DFT results

Calculations on Al2 As2 B1 P1(11-20) surface (P3m1) (3.7 Å film) with DFT-LDA yield an ionization potential (IP) of 5.15 eV.
With hybrid DFT (HSE06), we obtain for Al_Ga in Mg₅Ga₂ (pentamagnesium digallide) (C2/c) (1 in 8) an energy of substitution of 0.50 eV.
With DFT-LDA, we obtain for Au2 P1 Rb1 Se4(001) surface (I222) (13.1 Å film) an ionization potential (IP) of 5.11 eV.
Calculations on the (001) surface of scandium tantalum carbide (Sc₂Ta₃C₄) (C2/m) (13.7 Å film) with DFT (PBEsol) yield an average DOS within approximately ±0.2 eV of the Fermi level of 0.353 states/eV per atom.
Calculations on Co substituting for Pd in NbPdSi (Pnma) (1 in 8) with DFT (PBEsol) yield an energy of substitution of 0.05 eV.
Calculations on a (0001) slab of Ru-Co compound Ru₄Co (about 11 Å thick ({111} on the underlying cubic axes)) with DFT (PBEsol) (remark: doubtful) yield a total magnetic moment per atom of 0.26 Bohr magnetons per atom.
With HISS, we obtain for the Ba-La-Cu compound BaLa₂Cu (P-3m1) an average DOS within approximately ±0.4 eV of the Fermi level of 1.516 states/eV per atom.
With sX-LDA, we obtain for the (100) surface of sodium beryllium phosphide (NaBeP) (P4/nmm) (13.1 Å film) (remark: doubtful: it includes the strain energy of another functional's geometry) a surface energy γ of 0.69 J/m².
Calculations on neutral V_N (4-fold site) in Ca1 H6 N3 Rb1 (C2/c) (44-atom cell) with mTASK yield a total spin magnetic moment of the cell of 1 μ_B and a maximum spin magnetic moment on a single atom of 0.020 μ_B.
With DFT (r2SCAN), we obtain for Ge1 Si1 (Pmm2) a lattice parameter a of 3.925 Å, a lattice constant b of 15.70 Å and a c-axis length of 5.546 Å.
With DFT (PBEsol), we obtain for SrAgVTe3 (P21/m) a bulk modulus K of 43 GPa.
Calculations on a neutral Ga interstitial in SrGa2B2O7 (Cmcm) (48-atom cell) with r2SCAN+D3(BJ)-ATM yield a total spin magnetic moment of the cell of 1 μ_B and a maximum spin magnetic moment on a single atom of 0.137 μ_B.
With GAM, we obtain for barium copper oxide (BaCuO₄) (P-1) (remark: doubtful: it includes the strain energy of another functional's geometry) a formation energy from the elements of -0.87 eV atom⁻¹.
Calculations on aluminum indium nitride (AlInN₂) (P4/mmm) with hybrid DFT (HSE06) yield a Hill-averaged shear modulus G_H of 146.1 GPa, an E_VRH of 360.7 GPa, a mixing energy relative to InN and AlN in the Fm-3m structure of 308.6 meV atom⁻¹, a Hill-averaged Poisson ratio of 0.235, a polycrystalline longitudinal sound velocity of 7.975 km/s and a polycrystalline transverse sound velocity of 4.696 km/s.
Calculations on neutral Cd_Sn in ilmenite-type cadmium metastannate (40-atom cell) with hybrid DFT (HSE06) yield a theoretical max. energy gap near E_F of 1.374 eV, a theoretical electronic gap between occupied and empty levels of 1.175 eV, a total spin magnetic moment of the cell of 2 μ_B and a maximum spin magnetic moment on a single atom of 0.292 μ_B. Experiment gives undoped CdSnO3 (ilmenite, R-3) a band gap of 3.07 eV.
Calculations on neutral Arᵢ in calcium manganese bromide (Ca₂MnBr₆) (P-31m) (27-atom cell) with hybrid DFT (HSE06) yield a theoretical max. energy gap near E_F of 4.848 eV, a theoretical electronic gap between occupied and empty levels of 4.848 eV, a total spin magnetic moment of the cell of 15 μ_B and a maximum spin magnetic moment on a single atom of 4.563 μ_B.